DFT results

When Zr5Ge3O (P63/mcm) is calculated with r²SCAN, the average Bader volume per Zr atom is 14.8 Å³, the average Bader volume per Ge atom is 23.4 Å³ and the average Bader volume per O atom is 11.4 Å³.
When Rb<sub>4</sub>H<sub>3</sub>Cl (Cmmm) is calculated with HSE06, the computed minimum vertical gap between the valence and conduction bands is 4.24 eV and the bandgap calculated with spin–orbit coupling (SOC) is 4.24 eV.
We ran r²SCAN on the Sc-Rh-Ga compound Sc<sub>6</sub>Rh<sub>7</sub>Ga<sub>16</sub> (Fm-3m) and found that its free-carrier plasma frequency is 1.76 eV, its root-mean-square Fermi velocity is 1.89 ×10⁵ m/s and its product of resistivity and mean free path is 40.2 ×10⁻¹⁶ Ω m².
When the La-Pt-Ga compound La<sub>2</sub>Pt<sub>12</sub>Ga<sub>7</sub> (P-6) is calculated with r²SCAN, the La 5d partial density of states at the Fermi level per eV per La atom is 0.49, the La 4f partial density of states at the Fermi level per eV per La atom is 0.064, the Pt 5d partial density of states at the Fermi level per eV per Pt atom is 0.26, the Ga 4s partial density of states at the Fermi level per eV per Ga atom is 0.064 and the Ga 4p partial density of states at the Fermi level per eV per Ga atom is 0.27.
When YbEu<sub>2</sub>CaAs<sub>2</sub>O (Immm) is calculated with r²SCAN, the volume is 23.6 Å³ per atom.
We ran r2SCAN+U on magnesium indium vanadium oxide (MgInVO<sub>4</sub>) (P4<sub>1</sub>) and found that its shortest Mg–O distance is 2.00 angstrom, its shortest V–O distance is 2.01 angstrom and its shortest In–O distance is 2.16 angstrom.
When rubidium mercury fluoride (RbHg<sub>2</sub>F<sub>8</sub>) (C2/m) is calculated with r2SCAN+rVV10, the average Bader volume per Rb atom is 26.2 Å³, the average Bader volume per Hg atom is 16.4 Å³ and the average Bader volume per F atom is 16.4 Å³.
We ran r²SCAN on the Ta-Rh-Al compound Ta<sub>2</sub>Rh<sub>5</sub>Al (Pbam) and found that its number of 5d electrons per tantalum atom in filled states is 3.7, its mean energy of the filled tantalum 5d states measured from the Fermi level is -3.97 eV, its number of 4d electrons per rhodium atom in filled states is 8.3, its mean energy of the filled rhodium 4d states measured from the Fermi level is -3.43 eV, its number of 3p electrons per aluminum atom in filled states is 2.3 and its mean energy of the filled aluminum 3p states measured from the Fermi level is -4.09 eV.